Q: What does GGA-PBEsol give for CdK₄P₂ (R-3m) (under uniaxial strain of -1.6% in the [11-20] direction) (remark: doubtful)?
A: The total (electronic + ionic) dielectric constant is 8.

Task: estimate the PET-OMAD-S (machine-learned potential) result for AlGaAsSb (P3m1).
Answer: bulk modulus K 55 GPa

Task: estimate the r2SCAN0 result for SnHfCa₂O₆ (Amm2).
Answer: calculated band gap 6.1 eV

Task: estimate the GGA-PBEsol result for γ-P₃N₅ (Imm2) (+2.4% (001) biaxial strain, out-of-plane dimension fixed) (remark: without LO-TO splitting).
Answer: top zone-centre optical mode 1143 cm-1

Task: estimate the r2SCAN meta-GGA result for a 2D slab of PbTaPCl (remark: doubtful).
Answer: workfunction 4.0 eV

Task: estimate the r2SCAN meta-GGA result for MgB₂SnO₆ (R-3).
Answer: lowest q = 0 optical phonon frequency ν_opt (minus sign if imaginary) 218.0 cm-1, mean high-frequency relative permittivity 3.173, zero-frequency electronic refractive index (directional average) 1.781 and ne − no -0.123

Q: What does GGA-PBEsol give for a 2D slab of Sc₂SeTe₂ (uniaxially strained in-plane by +2.4%, normal to a shortest lattice vector, remaining dimensions unchanged) (remark: doubtful)?
A: The me* is 0.52 m0.

Task: estimate the GGA-PBEsol result for defect chalcopyrite Ga₂HgS₄ ([001] axis strained by +2%, remaining dimensions unchanged).
Answer: calculated Eg^dir 1.589 eV
In the lab, unstrained Ga2HgS4 (I-4) shows a smallest direct gap of 2.85 eV (single crystal, 300 K, approximate, onset of direct transitions, Schottky barrier photosensitivity spectrum).

Task: estimate the GGA-PBEsol result for SnNbBa₂O₆ (P4/mmm).
Answer: electronic DOS in a window of about ±0.2 eV centered on the Fermi energy 0.298 states/eV per atom

Task: estimate the PET-OMat-S (machine-learned potential) result for Al₃Ga₃As₅P (P3m1).
Answer: formation energy from the elements -0.4 eV/atom

Task: estimate the MACE-MPA-0 (machine-learned potential) result for In₂CuAg (Pmm2).
Answer: polycrystalline shear modulus in the Voigt-Reuss-Hill approximation 8.29 GPa, polycrystalline Young's modulus (Hill) 23.27 GPa, ν (Hill average) 0.403, polycrystalline longitudinal elastic wave velocity vl 2.495 km s⁻¹, aggregate shear-wave velocity VS 1.005 km s⁻¹ and Debye characteristic temperature from elastic data 124.2 K

Task: estimate the PET-OMat-S (machine-learned potential) result for Ti₂SrBaO₆ (P4/mmm) (under uniaxial strain of +1.5% in the [001] direction).
Answer: volume 13 Å^3/atom

Q: What does DFT-LDA give for GaScN₂ (R-3m) ([11-20] axis strained by +3%, remaining dimensions unchanged)?
A: The me* is 0.51 m0.

Q: What does GGA-PBEsol give for SnCd2SeTe2 (P-3m1)?
A: The formation energy from the elements is -0.3 eV/atom.

Task: estimate the DFT-LDA result for AgSb₂Au (Cmmm).
Answer: electronic DOS in a window of about ±0.2 eV centered on the Fermi energy 0.387 states/eV per atom and average vF 12.31 10⁵ m/s

Task: estimate the PET-OMat-S (machine-learned potential) result for Ga₂InP₃ (P3m1).
Answer: formation energy from the elements -0.3 eV/atom